Calculated properties

| Compound | Symmetry | Theory | V/N [A^3/atom] |
|---|---|---|---|
| SnPbO2 | #36 | rVV10 | 18.8 |
| VSi4C5 | R3m | PBE | 10.7 |